First-principles data

LaLu₃Co₂Sn₅ (Cm); DFT-PBEsol; density of states within about 0.4 eV of the Fermi energy 0.597 states/eV per atom; E_mix (ref. Lu₄Co₂Sn₅ and La₄Co₂Sn₅, both C2/m) -4.693 meV atom⁻¹